Calculated properties

We ran r2SCAN on Ni$_2$Zr$_3$Sc$_3$ [Cm, monoclinic] (remark: the magnetic order is undecided) and found that its net spin moment is 0.05 Bohr magnetons per atom.
We ran PBE0 on Hf$_2$GeO$_6$ [C2/c, monoclinic] and found that its net spin moment is 0.00 Bohr magnetons per atom.